Computed values

Calculations on Zn_Pd (next to 2 Cu, 3 In and 7 Pd) in Pd4CuIn [No. 12] (1 in every 24 substituted) with BEEF-vdW yield a density of states N(E) averaged over approximately EF ± 0.4 eV of 0.442 states/eV per atom. Calculations on LaSO (110) [No. 64] (10.7 Å thin film) with GGA-PBEsol yield a conduction band minimum below the vacuum level of 1.78 eV. Calculations on neutral v_Zr (next to 4 Mg and 8 Zr) in MgZr3 [No. 123] (36-atom supercell, Mg-rich conditions) with rSCAN (remark: doubtful: it includes the strain energy of another functional's geometry) yield an E_f of 2.00 eV. Calculations on a neutral S interstitial in Zn6S5Se [Pm] (24-atom cell) with mBEEF yield a theoretical largest Eg near the Fermi energy of 2.040 eV and a theoretical energy gap between occupied and unoccupied states of 2.040 eV. Calculations on Cs3Ag2Cl3Br2 (100) [No. 139] (10.2 Å thin film) with BEEF-vdW (remark: doubtful: it includes the strain energy of another functional's geometry) yield a surface energy of 0.15 J/m². Calculations on Ga substituting for Zn (site 4 of 5) in MgZn5S4Se2 [Cm] (1 in 10) with GGA-PBEsol yield a theoretical largest Eg near the Fermi energy of 1.442 eV and a theoretical energy gap between occupied and unoccupied states of 0.000 eV. With HSE, we obtain for Mn_Si in Si2N2O [No. 36] (1 in every 16 substituted) a substitutional energy of 4.94 eV. With SevenNet-0 (machine-learned potential), we obtain for CrFeSi [No. 216] (remark: without LO-TO splitting) a top zone-centre optical mode of 372 cm-1. With r²SCAN, we obtain for Ta substituting for Zr in Zr2TiAl [Fm-3m] (1 in 16) a unit-cell edge length a of 6.830 Å, an average distance from the dopant site to its 8 nearest neighbors of 2.885 Å and a ΔV_atom/V_atom of -1.164 %. Calculations on Br substituting for Te (next to 3 Ag and 3 Sb) in Ag4GeSb3Te8 [R-3m] (1 in 16) with HSE yield a density of states N(E) averaged over approximately EF ± 0.4 eV of 0.195 states/eV per atom. Calculations on Hf2ZrNi2Si3 [No. 12] with WC (remark: doubtful: it includes the strain energy of another functional's geometry) yield an enthalpy of formation of -0.95 eV per atom. With HSE, we obtain for Bi_Se in FrScSe2 [No. 194] (1 in every 16 substituted) a theoretical largest Eg near the Fermi energy of 1.071 eV and a theoretical energy gap between occupied and unoccupied states of 0.000 eV. Calculations on the (11-20) surface of CaMgAu2 [R-3m] (4.7 Å film) with HSEsol yield a work function Φ of 3.04 eV. Calculations on BaSrCuGe [No. 160] with optB88-vdW yield a theoretical VBM–CBM gap of 0.00 eV. Calculations on CuHg2BS4 (100) [No. 82] (5.4 Å thin film) with r²SCAN yield an average nearest-neighbor distance ⟨dNN⟩ of 2.104 Å, a geometric slab thickness excluding atomic radii of 7.301 Å and a min. internuclear distance of 1.858 Å. Calculations on neutral v_Ga (next to 1 In and 3 Te) in InGa2TeSe2 [No. 156] (48-atom host supercell, chemical potentials taken from the elemental phases) with MACE-MPA-0+D3(BJ) (machine-learned potential) yield an E_f of 1.78 eV.